HSE06 gives the oxygen vacancy paired with a niobium atom occupying a zirconium lattice site in monoclinic O2Zr [P2_1/c] (charge +2, spin 1/2, on the O site with 3 Zr at a mean 2.09 Å, about C1 symmetry, nucleus: Nb with 6 O at 1.93 to 2.24 Å, part of the defect and with the most spin) a N↑ − N↓ in the atom's Voronoi cell of 0.695 electrons, a s contribution to the site's PAW-sphere spin magnetisation of 0.011 electrons, a spin-up minus spin-down p occupation in the atom's PAW sphere of 0.010 electrons and a d-projected spin magnetization within the atom's PAW sphere of 0.587 electrons.
PBEsol on HSE06 geometries gives Mg on Hf's site next to Si on Hf's site in HfO2 [Pca21] (charge -3, spin 1/2, about C1 symmetry, nucleus: Hf with 7 O at 2.08 to 2.21 Å, 3.3 Å from the atom with the most spin) (remark: the electron may be partly the host's own) a N↑ − N↓ in the atom's Voronoi cell of 0.006 electrons.
HSE06 predicts that a vanadium atom occupying a silicon lattice site paired with a silicon-on-carbon antisite defect in 4H-CSi (4H polytype, charge 0, spin 1/2, on the quasi-cubic site of C and the quasi-cubic site of Si, about C1 symmetry, nucleus: Si with 3 Si at 2.18 to 2.19 Å and 1 V at 2.28 Å, part of the defect, 2.28 Å from the atom with the most spin) has a N↑ − N↓ in the atom's Voronoi cell of -0.014 electrons, a s contribution to the site's PAW-sphere spin magnetisation of -0.005 electrons, a spin-up minus spin-down p occupation in the atom's PAW sphere of -0.014 electrons and a d-projected spin magnetization within the atom's PAW sphere of 0.005 electrons.
DD-PBE0 on HSE06 geometries predicts that a chromium interstitial defect paired with substitutional gallium in diamond cubic Si [Fd-3m] (charge 0, spin 5/2, about C3v symmetry, nucleus: Ga with 4 Si at 2.33 to 2.47 Å and 1 Cr at 2.51 Å, part of the defect, 2.51 Å from the atom with the most spin) has a N↑ − N↓ in the atom's Voronoi cell of 0.073 electrons.
r2SCAN on HSE06 geometries gives a sulfur atom occupying a phosphorus lattice site paired with an oxygen atom occupying a phosphorus lattice site in zinc-blende GaP [F-43m] (charge +1, spin 1/2, about Cs symmetry, nucleus: Ga with 2 P at 2.37 Å and 1 S at 2.46 Å, with the most spin) (remark: this charge is never the stable one) a N↑ − N↓ in the atom's Voronoi cell of 0.413 electrons.
r2SCAN on HSE06 geometries predicts that a manganese atom occupying a hafnium lattice site in hafnon (HfO4Si) (charge 0, spin 3/2, about C2v symmetry, nucleus: Hf with 8 O at 2.09 to 2.27 Å, 3.47 Å from the atom with the most spin, mean of 2 alike) has a N↑ − N↓ in the atom's Voronoi cell of 0.001 electrons.
PBEsol on HSE06 geometries gives a manganese atom occupying a gallium lattice site paired with a calcium atom occupying a gallium lattice site in wurtzite GaN [P6_3mc] (charge 0, spin 3/2, about Cs symmetry, nucleus: Mn with 4 N at 1.77 to 1.93 Å, part of the defect and with the most spin) a N↑ − N↓ in the atom's Voronoi cell of 2.637 electrons.